First-principles data

EuGe2 (europium digermanide) (No. 191)
functional: r²SCAN
remark: doubtful: it includes the strain energy of another functional's geometry
formation enthalpy: -0.54 eV/atom

Ni2BaP2 (No. 139)
functional: WC
remark: doubtful: it includes the strain energy of another functional's geometry
formation enthalpy: -0.83 eV/atom

YScIn2N4 (Cm)
functional: r²SCAN
formation enthalpy: -1.01 eV/atom

BaSrZrTiO6 (Pmm2), 2 + 2 superlattice
functional: MACE-MPA-0 (machine-learned potential)
formation enthalpy: -3.30 eV/atom

K4Cl2IBr (No. 10), 1 + 1 superlattice
functional: LDA
formation enthalpy: -1.98 eV/atom

Sn2CdMnN2P2 (No. 156), 2 + 2 superlattice
functional: GGA-PBEsol
formation enthalpy: 0.22 eV/atom

AgYF4 (R-3m)
functional: GGA-PBE
remark: doubtful: it includes the strain energy of another functional's geometry
formation enthalpy: -3.07 eV/atom

In2Ga2P2BiSb (No. 156), 1 + 1 superlattice
functional: PET-MAD-S 1.6 (machine-learned potential)
formation enthalpy: -0.10 eV/atom

YLaCF (No. 160), 1 + 1 superlattice
functional: LDA
formation enthalpy: -1.66 eV/atom

beta-magnesium arsenide (No. 164)
functional: PET-MAD-S 1.6 (machine-learned potential)
formation enthalpy: -0.76 eV/atom
measured: Mg3As2 (phase not stated): formation enthalpy -440 kJ/mol, or -0.91 eV/atom (298 K, Knudsen effusion mass spectrometry)

Hg2MgSe3 (No. 5)
functional: GGA-PBEsol
formation enthalpy: -0.49 eV/atom

MgCl2, sheet
functional: PBE+D3(BJ)
formation enthalpy: -1.97 eV/atom